- Si8C7Ge in Pm, -2.4% uniaxial strain along [001]: PET-OMAD-S (machine-learned potential) volume 11.2 Å³/atom
- ordered Li<sub>3</sub>SeCl<sub>0.5</sub>I<sub>0.5</sub> in #123: DFT-r2SCAN hole mass (harmonic mean over directions) 0.949 m_e
- ordered In<sub>0.75</sub>Ga<sub>0.25</sub>As<sub>0.25</sub>Sb<sub>0.75</sub> in #8: PET-OMat-S (machine-learned potential) shear modulus (Hill average) 21.83 GPa, Young's modulus (Hill average) 55.65 GPa
- SnKP in #186: DFT-PBEsol (remark: doubtful) mean electronic relative permittivity 9.210, long-wavelength refractive index (mean over directions) 3.035
- AuFe<sub>2</sub>Mn in #25: DFT-r2SCAN (remark: not the ground state) computed band gap 0.00 eV
- Al2CS in R3m: PBE+D3 mean electron mass 0.33 m_e
- BeSe in #194: DFT-PBEsol energy relative to the zinc blende structure 434.0 meV/atom
- ScInO3 in R32: DFT-PBE volume 12.6 Å³/atom